compound  symmetry  system  functional  remark  result
La2PdSiO6  Pnma  -  r2SCAN  -  average volume per atom 14.3 Å^3/atom
Cu₄AuPO₄  P1̄, no. 2  -  r²SCAN+rVV10  -  formation enthalpy -1.09 eV per atom
Mo₃Mn₂C  R3, no. 146  -  PBEsol  -  density 9.10 g/cm^3; decomposition energy ΔE_d (compound minus competing phases) 152 meV per atom; electronic density of states at the Fermi level N(E_F) 0.83 per eV per atom
Hf₂SeBr₂  P6₃/mmc, no. 194  -  r²SCAN+D4  -  modulus of elasticity in shear 22 GPa; E 58 GPa
CrV₂O₇(501̄) slab  C2/c, no. 15  -  r2SCAN  -  γ_surf 0.59 J m⁻²
Ni(NH₂SO₃)₂·4H₂O  P1̄, no. 2  -  r²SCAN+rVV10  the magnetic order is undecided  magnetization M 0.07 Bohr magnetons per atom
KPb₄B₃N₆  Im3̄m, no. 229  -  r2SCAN  -  magnetization M 0.00 Bohr magnetons per atom
PdTa₂O₇  Cmmm, no. 65  -  r²SCAN+rVV10  -  magnetization M 0.00 Bohr magnetons per atom
Be₃WMo₂N₆  P3m1, no. 156  -  AFQMC on cohesion (with the RPA's size correction)  -  cohesive energy from auxiliary-field quantum Monte Carlo 6.03 eV per atom; correlation share of E_coh 58 %
CuCrO₄  Cmcm, no. 63  -  r²SCAN+U  -  calculated minimum direct band gap 0.87 eV
Cd₂BiBr  Pna2₁, no. 33  -  HSE06  -  calculated minimum direct band gap 0.73 eV
AcAgO₂  R3̄m, no. 166  -  HSE06  -  calculated minimum direct band gap 4.17 eV
Tl₂TiO₅(101) slab  Pnma, no. 62  against: water  G₀W₀@r²SCAN, with the vacuum from r²SCAN  -  G₀W₀ ionisation potential (IP) 7.42 eV; G0W0 electron affinity 5.76 eV
Ni2Ga2O5  P2221  -  r²SCAN+U  the magnetic order is undecided  largest atom-resolved magnetic moment 1.70 μB; volume magnetization μ_0M 0.07 T; energy gain of the FM state over the most stable alternative spin configuration -43 meV per magnetic atom
Mg₂B₆O₉ClF₂(NO₃)  P3, no. 143  no spin  r²SCAN+U+rVV10  -  average volume per atom 10.5 Å^3/atom
MnFeB  P4/mbm, no. 127  -  r2SCAN  -  bulk modulus B 175 GPa